Calculated properties

ZrSi in Cmcm, No. 63, missing silicon atom (V_Si); RPBE + transition-state theory with r2SCAN vibrations (remark: the same calculation in r2SCAN missed its lab check on diffusion in compounds); log10 of the defect's own diffusion coefficient in cm²/s at 300 °C (along a) -32.2
the Ca adatom on Ca-terminated C15 Al2Ca(311), ideal cut, lowest-energy termination; RPBE + transition-state theory with r2SCAN vibrations (remark: the same calculation in r2SCAN missed its lab check on pure metals' adatoms; this ideal face wouldn't be stable in equilibrium); log10 of the defect's own diffusion coefficient in cm²/s at 300 °C (along [0-11]) -8.8; log10 of the surface mass-transport diffusivity δD in cm³/s at 100 °C (along [0-11], stoichiometric crystal) -23.2; log10 of the surface mass-transport diffusivity δD in cm³/s at 300 °C (along [0-11], stoichiometric crystal) -18.1; log10 of the surface mass-transport diffusivity δD in cm³/s at 400 °C (along [0-11], stoichiometric crystal) -16.6
vacancy left by a missing Si atom in the Si-terminated (111) surface of C54 TiSi2, top atoms shifted to the lowest form found in the cut's own cell, with a the shortest axis and c the longest; PBEsol + transition-state theory with r2SCAN vibrations (remark: the same calculation in r2SCAN missed its lab check on pure metals' adatoms; its lowest form is 2 × Si vacancy plus Si adatom; a lower path may exist; a lower form of the defect may exist; the path runs obliquely to this direction); log10 of the defect's own diffusion coefficient in cm²/s at 300 °C (across [-110]) -8.5; log10 of the surface mass-transport diffusivity δD in cm³/s at 100 °C (across [-110], stoichiometric crystal) -27.9; log10 of the surface mass-transport diffusivity δD in cm³/s at 300 °C (across [-110], stoichiometric crystal) -21.4; log10 of the surface mass-transport diffusivity δD in cm³/s at 400 °C (across [-110], stoichiometric crystal) -19.6
ReAl6 in Cmcm, No. 63, interstitial aluminum (Al_i); r2SCAN + transition-state theory with r2SCAN vibrations (remark: this method missed its lab check on diffusion in compounds); log10 of the defect's own diffusion coefficient in cm²/s at 300 °C (along a) -8.1
Al3Pt2 in P-3m1, No. 164, interstitial aluminum (Al_i); PBEsol + transition-state theory with r2SCAN vibrations (remark: the same calculation in r2SCAN missed its lab check on diffusion in compounds); log10 of the defect's own diffusion coefficient in cm²/s at 300 °C (in the basal plane) -10.9
the Ta adatom on Si-terminated CuAl2-type Ta2Si(211), top atoms shifted to the lowest form found in the cut's own cell; r2SCAN + transition-state theory with r2SCAN vibrations (remark: this method missed its lab check on pure metals' adatoms; may include the magnetism of the slab's underside; uses lower magnetic states in which it wasn't relaxed; this form of the face wouldn't be stable in equilibrium); log10 of the defect's own diffusion coefficient in cm²/s at 300 °C (along [-111]) -15.0; log10 of the surface mass-transport diffusivity δD in cm³/s at 100 °C (along [-111], stoichiometric crystal) -40.4; log10 of the surface mass-transport diffusivity δD in cm³/s at 300 °C (along [-111], stoichiometric crystal) -29.9; log10 of the surface mass-transport diffusivity δD in cm³/s at 400 °C (along [-111], stoichiometric crystal) -27.0
ScSi in Cmcm, No. 63, missing scandium atom (V_Sc); RPBE + transition-state theory with r2SCAN vibrations (remark: the same calculation in r2SCAN missed its lab check on diffusion in compounds); log10 of the defect's own diffusion coefficient in cm²/s at 300 °C (along c) -19.7
titanium vacancy on the Si/Ti-terminated (001) face of TiSi in the FeB structure, ideal cut, lowest-energy termination; PBEsol + transition-state theory with r2SCAN vibrations (remark: the same calculation in r2SCAN missed its lab check on pure metals' adatoms; this ideal face wouldn't be stable in equilibrium); log10 of the defect's own diffusion coefficient in cm²/s at 300 °C (along [010]) -17.1; log10 of the surface mass-transport diffusivity δD in cm³/s at 100 °C (along [010], stoichiometric crystal) -44.0; log10 of the surface mass-transport diffusivity δD in cm³/s at 300 °C (along [010], stoichiometric crystal) -31.7; log10 of the surface mass-transport diffusivity δD in cm³/s at 400 °C (along [010], stoichiometric crystal) -28.2